- Ca2Ti3O8 (space group C2/m), N on O's site, site 4i at 0.1 0 0.41: r2SCAN with HSE06 band edges (remark: further charges may be stable) FWHM at room temperature of the luminescence from electron capture by a centre of charge 0 0.73 eV
- (001)-oriented Ag1 Cu1 Zn2 surface (space group P4/mmm, no. 123), a half layer of Ag termination above Zn: DFT (r2SCAN) surface energy γ 1.35 J/m2
- Heusler MgNi₂Sn, Al in dilute solid solution: DFT (r2SCAN) (remark: it replaces Sn) enthalpy of solution at saturation 0.51 eV, misfit volume ΔV -6.5 Å³ per solute atom
- (101̄0)-oriented Ba1 In9 Ir2 surface (space group P6/mmm, no. 191), 2 In termination above Ir and, on the other side, BaIn termination above 2 In: DFT (r2SCAN) avg. surface energy γ_s 0.78 J/m2, average isotropic surface stress (positive = tensile) 0.8 N/m